[r²SCAN] BaPt2Zn5 [Immm]: V/N = 20.9 Å³ per atom
[r²SCAN+U+rVV10] Ag3WCl8 [C222]: me*[100] = 1.7 mₑ, me*[001] = 2.6 mₑ, me* along b = 4.2 mₑ
[r²SCAN+rVV10] UBr2Cl2 [C2/m]: magnetic moment = 0.00 μ_B/atom
[r²SCAN] Pt6CuGa [Fm-3m]: average atomic basin volume of platinum from Bader analysis = 16.2 Å³, average atomic basin volume of copper from Bader analysis = 10.0 Å³, average atomic basin volume of gallium from Bader analysis = 10.1 Å³
[r²SCAN+U] MnTaO3F [P-1]: average atomic basin volume of manganese from Bader analysis = 10.7 Å³, average atomic basin volume of tantalum from Bader analysis = 9.6 Å³, average atomic basin volume of oxygen from Bader analysis = 14.6 Å³, average atomic basin volume of fluorine from Bader analysis = 13.5 Å³
[r²SCAN] Al8BC5 [R-3m] (remark: metallic, and in good metals electrons carry most of the heat): B/G = 1.82, longitudinal wave speed cL = 9.80 km/s, vt = 5.52 km/s, mean sound velocity vm = 6.14 km/s, Debye temperature θD = 803 K, minimum phonon thermal conductivity = 2.2 W m-1 K-1
[r²SCAN] FeAl [Cm]: magnetic moment = 0.00 μ_B/atom
[r²SCAN+rVV10] Ba3Ag2P4 [C2/m]: absorption cross section per particle volume (C_abs/V) for a small sphere immersed in water, 400 to 700 nm = 13 μm²/μm³, absorption cross section per particle volume (C_abs/V) for a small sphere immersed in water, 700 to 1350 nm = 7.9 μm²/μm³